Computed values

| compound | symmetry | system | method | remark | highest stable charge state [e] | lowest value of q among the stable charge states [e] |
|---|---|---|---|---|---|---|
| rutile GeO2 | P42/mnm | interstitial B | HSE06 | a lower state may be missing; this method missed its lab check | 3 | 0.00 |
| B-Ta2O5 | C2/c | P on O's site, on the 8f site with 2 Ta neighbours at a mean 1.92 Å | DD-RSH-CAM | a lower state may be missing; this method missed its lab check | 7 | -1 |